crystal, space group, method, ε_∞ (r2SCAN)
lead metastannate, R3c, r²SCAN, 5.43
Ba2H2ICl, P4mm, r²SCAN, 3.68
Li5Ca9(BO3)7F2, P1, r²SCAN, 2.73
PdGa2Se4, I4/m, r²SCAN, 8.78
Li2MgTiO4, I-4, r²SCAN, 3.09
scandium orthoaluminate, R3c, r²SCAN, 3.90
NaLiGa2Te4, I-4, r²SCAN, 6.29
ZnGa2TiN4, P-42m, r²SCAN, 6.34
potassium tetrafluoroargentate, I4/mcm, r²SCAN, 2.38
ZnBeSe2, Cm, r²SCAN, 6.01
TlSmS2, R-3m, r²SCAN, 6.68
LiCaN, Pnma, r²SCAN, 5.28
LiBeAs, P4/nmm, r²SCAN, 8.08
BaPbBr2F2, P4mm, r²SCAN, 3.92
RbF2, C2/m, r²SCAN, 2.72
Ag3PS4, I-42m, r²SCAN, 6.60